We ran transition-state theory on HSE06-D3(BJ)//r2SCAN+rVV10 on the etch step (*NH)2(*O)SiF + HCl(g) → (*NH)2SiClF + *OH (HCl breaking the Si-O back bond) on amorphous Si2N2O surface bearing 1.7 NH2 groups, 3.4 OH groups and 3.4 NH groups per square nanometer (site: Si, initial bonds (Å): F 1.59, O 1.64, N 1.69, N 1.71, bond broken: 1.64 Å, cell area: 1.18 nm²) (remark: r2SCAN+rVV10 missed its lab check on barriers; a higher saddle may lie on the way; a proton is already shared or passed in the adsorbed state; its edge-sharing tetrahedra may be unusually reactive; one patch of a glass that a learned potential made; one site of one small amorphous model; the surface is metastable, as it has a lower form) and found that its log10 of the rate constant of crossing the barrier in s⁻¹ (from the adsorbed state, 25 °C) is -20.1, its log10 of the rate constant of crossing the barrier in s⁻¹ (from the adsorbed state, 250 °C) is -5.8 and its log10 of the rate constant of crossing the barrier in s⁻¹ (from the adsorbed state, 600 °C) is 1.8.
When the reaction N-H* + TiBr4 → N-TiBr3* + HBr (first ligand exchange) on TiN(111) capped by a complete NH layer occupying the next N layer's sites (slab model with a 0.93 nm² lateral cell) is calculated with transition-state theory on rev-vdW-DF2//r2SCAN+rVV10 (remark: r2SCAN+rVV10 missed its lab check on barriers; a higher saddle may lie on the way; a lower path may exist), the log10 of the rate constant of crossing the barrier in s⁻¹ (from the adsorbed state, 400 °C) is 4.4.
We ran transition-state theory on HSE06-D3(BJ)//r2SCAN+rVV10 with a ωB97M-V cluster correction on the reaction O-BCl(OH)* + H2O → O-B(OH)2* + HCl (co-reactant's ligand exchange; following O-H* + BCl3 → O-BCl2* + HCl and then O-BCl2* + H2O → O-BCl(OH)* + HCl; the grafted B is bonded to one O of the surface) on hydroxylated α-cristobalite SiO2(101) (single silanols, 4.9 OH/nm²) (simulation box cross-sectional area: 1.63 nm2) (remark: r2SCAN+rVV10 missed its lab check on barriers) and found that its log10 of the rate constant of crossing the barrier in s⁻¹ (from the adsorbed state, 300 °C) is 7.9 and its log10 of the rate constant of crossing the barrier in s⁻¹ (from the adsorbed state, 400 °C) is 8.5.
We ran transition-state theory on r2SCAN+rVV10 on the etch step *OH + *OH → *O + H2O(g) (H2O forming from OH and a neighbouring OH; once the site has reacted with 2 HBr) on bare wurtzite ZnO(10-10) (1.34 nm² cell) (remark: not checked against measurements; the initial surface may have a lower form; the products lie above the transition state) and found that its log10 of the rate constant of crossing the barrier in s⁻¹ (25 °C) is -19.3, its log10 of the rate constant of crossing the barrier in s⁻¹ (250 °C) is -5.1 and its log10 of the rate constant of crossing the barrier in s⁻¹ (600 °C) is 2.4.
When the reaction GeH2C4H9* → GeH3* + CH2C(CH3)2(g) (β-hydride elimination; the group's β H atom goes to the Ge atom that bore the alkyl) at the two atoms of one dimer (Ge-GeH2C4H9 and Ge-H) on otherwise H-covered Si(001)-2×1, with its top layer of Ge (2.36 nm² cell) is calculated with transition-state theory on RPBE//r2SCAN+rVV10 (remark: not checked against measurements), the log10 of the rate constant of crossing the barrier in s⁻¹ (400 °C) is -10.2, the log10 of the rate constant of crossing the barrier in s⁻¹ (600 °C) is -4.8, the log10 of the rate constant of crossing the barrier in s⁻¹ (800 °C) is -1.3 and the log10 of the rate constant of crossing the barrier in s⁻¹ (1000 °C) is 1.0.
When the etch step *OH + *OH → *O + H2O(g) (H2O forming from OH and a neighbouring OH; once the site has reacted with 2 HCl) on clean (-111) facet of m-ZrO2 (periodic surface cell, 1.33 nm² in area) is calculated with transition-state theory on ωB97M-V//r2SCAN+rVV10 (remark: not checked against measurements; the initial surface may have a lower form; the products lie above the transition state), the log10 of the rate constant of crossing the barrier in s⁻¹ (25 °C) is -13.1, the log10 of the rate constant of crossing the barrier in s⁻¹ (250 °C) is -1.8 and the log10 of the rate constant of crossing the barrier in s⁻¹ (600 °C) is 4.3.
We ran transition-state theory on rev-vdW-DF2//r2SCAN+rVV10 on the reaction O-H* + AlMe3 → O-AlMe2* + CH4 (first ligand exchange) on GaN(0001) with OH on 75% and H2O on 25% of the top-layer Ga atoms (slab model with a 1.05 nm² lateral cell) (remark: r2SCAN+rVV10 missed its lab check on barriers; other bonds change too; the polar slab has an unscreened field) and found that its log10 of the rate constant of crossing the barrier in s⁻¹ (from the adsorbed state, 100 °C) is 9.2, its log10 of the rate constant of crossing the barrier in s⁻¹ (from the adsorbed state, 200 °C) is 10.0, its log10 of the rate constant of crossing the barrier in s⁻¹ (from the adsorbed state, 300 °C) is 10.5 and its log10 of the rate constant of crossing the barrier in s⁻¹ (from the adsorbed state, 400 °C) is 10.9.
We ran transition-state theory on r2SCAN+rVV10 on the reaction NH2* → NH* + H* (ligand's decomposition on a metal; following NH3 → NH2* + H) on clean Ir(111) (slab model with a 1.02 nm² lateral cell) (remark: not checked against measurements) and found that its log10 of the rate constant of crossing the barrier in s⁻¹ (100 °C) is 0.7, its log10 of the rate constant of crossing the barrier in s⁻¹ (200 °C) is 3.4, its log10 of the rate constant of crossing the barrier in s⁻¹ (300 °C) is 5.1 and its log10 of the rate constant of crossing the barrier in s⁻¹ (400 °C) is 6.4.